DFT results

| Crystal | Space group | Case | Functional | Remark | net spin magnetic moment per cell [μB] | Maximum site-projected spin moment [μB] |
|---|---|---|---|---|---|---|
| CsHgSb | P63/mmc | Te substituting for Sb, 1 in 8 | PBEsol | doubtful | 0.159 | 0.022 |
| tetragonal B2PN | P-4m2 | substitutional O impurity at the P site, 1/8 substitution | rSCAN | - | 1 | 0.079 |
| sulvanite NbCu3S4 | P-43m | neutral Nb vacancy, 32-atom simulation cell | PBEsol | - | 1 | 0.095 |
| monoclinic NbTaY2O8 | C2 | neutral Nb vacancy, 48-atom simulation cell | PBEsol | - | 5 | 1.082 |